Computed values

[r2SCAN meta-GGA] Ba₃SrPa₂N₆ [C2/m, no. 12]: formation energy = -1.33 eV/atom
[r2SCAN meta-GGA] Nb₂Pd₃ [I4/mmm, no. 139]: formation energy = -0.32 eV/atom
[r2SCAN meta-GGA] CuNi₂Se₄ [Fd-3m, no. 227]: formation energy = -0.34 eV/atom
[r2SCAN meta-GGA] LiCd₄F₁₀ [C2/m, no. 12]: formation energy = -2.39 eV/atom